r2SCAN predicts that an O atom (of a hydroxyl; neighbours Zn at 2.08 Å (which has 4 O), In at 2.20 Å (5 O), In at 2.21 Å (6 O); H at 0.975 Å; 0.98 Å from the defect) at interstitial H (charge -1; as a hydroxyl; nearest metals In at 2.5 Å, Zn at 2.5 Å, In at 2.8 Å, Ga at 2.9 Å and In at 3.0 Å) in low-density non-crystalline InGaZnO4 (mass density 4.75 g/cm³) (remark: such values missed their lab check; a learned potential made the glass; metals trap two of the electrons, and in HSE06 such forms are almost never as stable as charge +1) has a ¹⁷O QCC (C_Q) of -6.28 MHz and a quadrupolar asymmetry of 0.36.